Simulation summary

Ag2GeTe3 in No. 9 by Boltzmann transport at a constant relaxation time (r²SCAN's bands fitted to HSE06's, with spin-orbit coupling) → maximum n-type power factor at 300 K (τ = 10 fs) 0.9 μW/(cm K²), (S²σ)_max for electron doping along the highest-PF axis (CRTA, τ = 10 fs, T = 300 K) 1.1 μW/(cm K²), p-type PF_max (300 K, τ = 10 fs) 5.1 μW/(cm K²), doping-optimized p-type power factor along the most favorable axis at 300 K for a 10 fs scattering time 7.7 μW/(cm K²), conductivity effective mass at an electron concentration of 10²⁰ cm⁻³ and 300 K 0.37 m_0, Seebeck coefficient at 300 K and an electron concentration of 10²⁰ cm⁻³ in the constant relaxation time approximation -70 μV/K
CdGaSbTe in R3m, temperature: 300, bands: hse06, doping: 20 by Boltzmann transport at a constant relaxation time (r²SCAN's bands fitted to HSE06's, with spin-orbit coupling) → maximum n-type power factor at 300 K (τ = 10 fs) 0.7 μW/(cm K²), (S²σ)_max for electron doping along the highest-PF axis (CRTA, τ = 10 fs, T = 300 K) 0.9 μW/(cm K²), ratio of the maximum n-type power factor along the best axis to the worst-axis power factor at the same carrier concentration and 300 K 2.4, Seebeck coefficient at 300 K and a hole concentration of 10²⁰ cm⁻³ in the constant relaxation time approximation 79 μV/K, inertial (conductivity) effective mass at 300 K with 10²⁰ holes/cm³ 0.45 m_0, Fermi surface complexity factor at 300 K for a hole concentration of 10²⁰ cm⁻³ 1.5